r2SCAN meta-GGA predicts that tetragonal Fe₃GaAl₂ (space group P4/mmm) (remark: doubtful: it relaxed to a cell whose proportions differ from the given one's by over 8%) has a C44 of 57.21 GPa and a max. atomic spin moment ms of 2.264 Bohr magnetons.

PET-OMat-S (machine-learned potential) gives rhombohedral iron carbodiimide (space group R-3m) a C44 of 30.16 GPa, a highest Gamma-point phonon wavenumber of the calculated cell of 2009 cm^-1, a ν (Hill average) of 0.315, a vL (polycrystal) of 6.346 km/s, a polycrystalline transverse sound velocity of 3.300 km/s and an elastic Debye temperature θD of 499.4 K.

PET-OMat-S (machine-learned potential) gives rhombohedral In₅N₂P₂As (space group R3m) a C44 of 25.47 GPa, a ν (Hill average) of 0.310, an empirical Vickers hardness estimate of 4.474 GPa, a vL (polycrystal) of 4.451 km/s, a polycrystalline transverse sound velocity of 2.337 km/s and an elastic Debye temperature θD of 275.2 K.

Stillinger-Weber (force field) predicts that rhombohedral Hg₅Se₄Te (space group R3m) has a C44 of 15.93 GPa, a ν (Hill average) of 0.343, a vL (polycrystal) of 2.945 km/s, a polycrystalline transverse sound velocity of 1.440 km/s and an elastic Debye temperature θD of 156.4 K.

rVV10 predicts that ZnGa2GeO6 (space group P-3m1) has a C44 of 27.06 GPa and a ν (Hill average) of 0.284.

PET-OMAD-S (machine-learned potential) predicts that tetragonal MgAs₂ (space group I4₁22) has a C44 of 20.88 GPa and a ν (Hill average) of 0.328.

PET-OMat-S (machine-learned potential) predicts that tetragonal Co₈Sn (space group I4/mmm) has a C44 of 104.0 GPa, a ν (Hill average) of 0.294, a vL (polycrystal) of 5.367 km/s, a polycrystalline transverse sound velocity of 2.897 km/s and an elastic Debye temperature θD of 422.4 K.

PET-MAD-S 1.6 (machine-learned potential) predicts that rhombohedral In₂Al₅As₄Sb₃ (space group R3m) has a C44 of 26.30 GPa, a ν (Hill average) of 0.277, an empirical Vickers hardness estimate of 4.487 GPa, a vL (polycrystal) of 4.622 km/s, a polycrystalline transverse sound velocity of 2.568 km/s and an elastic Debye temperature θD of 283.5 K.